a single Al adatom on Al(111) with Ge in a quarter of its top layer
functional: r²SCAN+rVV10
remark: the added element's arrangement is assumed
shortest distance to an Al atom at the most stable adsorption site: 2.62 angstrom
adatom z coordinate at its ground-state site, with the clean surface's topmost atom at z = 0: 1.96 angstrom
absolute value of the Hirshfeld-projected spin moment on the adatom, most stable site: 0.00 μB

single Co adatom on a 1-ML pseudomorphic Al overlayer on Ru(0001)
functional: r²SCAN+rVV10
remark: functionals disagree on its spin; the added element's arrangement is assumed
minimum adatom–Al distance at the TS of the lowest-barrier hop: 2.33 angstrom
adatom height at the transition state of the easiest hop, relative to the clean surface's outermost atom: 1.75 angstrom
magnitude of the adatom's Hirshfeld spin moment at the transition state of the lowest-barrier hop: 1.74 μB

single Ru adatom on Ta(110) with 0.25 ML Al substituted into the top layer
functional: r²SCAN+rVV10
remark: the added element's arrangement is assumed
shortest distance to an Al atom at the most stable adsorption site: 2.42 angstrom
adatom z coordinate at its ground-state site, with the clean surface's topmost atom at z = 0: 1.28 angstrom
net atomic charge from Bader analysis at the most stable site: -1.50 e
absolute value of the Hirshfeld-projected spin moment on the adatom, most stable site: 0.00 μB